crystal; space group; case; functional; result; observed
SrBaHf2O6; P4/mmm; -0.5% axial strain in the [110] direction; PBE; calculated min. direct gap 4.030 eV; -
zinc-blende GaP; F-43m; -; PBEsol; ε(0) 12.7; static permittivity = 11.1 (zincblende, 300 K)